Computed values

With r2SCAN meta-GGA, we obtain for Hf3Au4 [I4/mmm, No. 139] an electrons per atom (filled shells, Hf 5d) of 3.1, a band centre from the Fermi level (filled shells, Hf 5d) of -2.49 eV, an electrons per atom (filled shells, Au 5d) of 9.5 and a band centre from the Fermi level (filled shells, Au 5d) of -5.39 eV. With r2SCAN meta-GGA, we obtain for YPtIn2 [Cmcm, No. 63] an energy of formation of -0.9 eV per atom.